{"formula": "amorphous In-Ga-Zn-O (In:Ga:Zn = 3:1:2)", "case": "In atom (bonded to 5 O at 2.07 to 2.28 Å), non-defective cell, melt-quench realization 3", "xc": "r²SCAN", "remark": "such values missed their lab check, which had only other elements; a learned potential made the glass", "quadrupole coupling C_Q of ¹¹⁵In [MHz]": -154, "field-gradient asymmetry η": 0.41}
{"formula": "Ge", "sg": "Fd-3m, no. 227", "case": "(111) ESF, spacing between periodic images d = 52 Å", "xc": "HSE06 on r2SCAN geometries", "calculated band gap narrowing [eV]": 0.104, "valence band edge relative to the perfect crystal's [eV]": 0.030, "conduction band edge relative to the perfect crystal's [eV]": -0.074, "calculated band gap without the fault [eV]": 0.752}
{"formula": "am-InGaZnO₄", "case": "O atom (bonded to 1 In, 1 Ga and 2 Zn at 1.84 to 2.14 Å), non-defective cell, melt-quench realization 6", "xc": "r²SCAN", "remark": "such values missed their lab check; a learned potential made the glass; the sign means little, as η is near 1", "quadrupole coupling C_Q of ¹⁷O [MHz]": 2.39, "field-gradient asymmetry η": 0.94}
{"formula": "β-Si3N4(0001) with 6.0 NH2 and 6.0 NH per nm²", "case": "C atom (in C6H18HfN3; bonded to 3 H and N; one of 6 alike) of the adsorbed product of the step N-H* + HfCp(NMe2)3 → N-Hf(NMe2)3* + CpH, coverage 0.67 per nm²", "xc": "r2SCAN ΔSCF on r2SCAN+rVV10 geometries", "remark": "its lab check passed, but had no case like this; the product may have lower forms", "core-level C 1s binding energy (from the vacuum level of the adsorbate-free surface, calibrated to one measured line) [eV]": 289.22}